DFT results

According to rev-vdW-DF2, MoH2Cp2 adsorbed on Mo(110) (remark: an adsorbate's ring lies on the surface, and has nearly left its metal; some starts fell apart, so it may be short-lived) has a d_max(Mo-H) within the adsorbate of 2.06 angstrom.